{"compound": "Ba5AcS6", "space_group": "C2/m, no. 12", "method": "r2SCAN+rVV10", "interband imaginary permittivity ε″ at 0.5 eV": 0.62, "interband imaginary permittivity ε″ at 0.75 eV": 0.16, "interband imaginary permittivity ε″ at 1 eV": 0.07, "interband imaginary permittivity ε″ at 1.25 eV": 0.04, "interband imaginary permittivity ε″ at 1.5 eV": 0.02, "interband imaginary permittivity ε″ at 2 eV": 0.01}
{"compound": "palladium", "space_group": "R-3m, no. 166", "method": "r²SCAN", "interband imaginary permittivity ε″ at 3 eV": 10, "interband imaginary permittivity ε″ at 5 eV": 5.3}
{"compound": "Sc2Pt3Si5", "space_group": "Cmc21, no. 36", "method": "r²SCAN", "interband imaginary permittivity ε″ at 0.5 eV": 26, "interband imaginary permittivity ε″ at 0.75 eV": 29, "interband imaginary permittivity ε″ at 1 eV": 24, "interband imaginary permittivity ε″ at 1.25 eV": 22, "interband imaginary permittivity ε″ at 1.5 eV": 22, "interband imaginary permittivity ε″ at 2 eV": 22}
{"compound": "La8CuAg2", "space_group": "C2/m, no. 12", "method": "r²SCAN", "interband imaginary permittivity ε″ at 0.5 eV": 106, "interband imaginary permittivity ε″ at 0.75 eV": 64, "interband imaginary permittivity ε″ at 1 eV": 51, "interband imaginary permittivity ε″ at 1.25 eV": 40, "interband imaginary permittivity ε″ at 1.5 eV": 33, "interband imaginary permittivity ε″ at 2 eV": 21}
{"compound": "A15 Ta3Sn", "method": "r²SCAN", "interband imaginary permittivity ε″ at 3 eV": 16, "interband imaginary permittivity ε″ at 5 eV": 12}
{"compound": "LaAu2Zn", "space_group": "Cmcm", "method": "r²SCAN", "interband imaginary permittivity ε″ at 3 eV": 5.9, "interband imaginary permittivity ε″ at 5 eV": 7.1}
{"compound": "ScNiCuGa", "space_group": "F-43m", "method": "r²SCAN", "interband imaginary permittivity ε″ at 3 eV": 8.7, "interband imaginary permittivity ε″ at 5 eV": 9.7}
{"compound": "VMoIr2", "space_group": "P4/mmm", "method": "r²SCAN", "interband imaginary permittivity ε″ at 3 eV": 27, "interband imaginary permittivity ε″ at 5 eV": 12}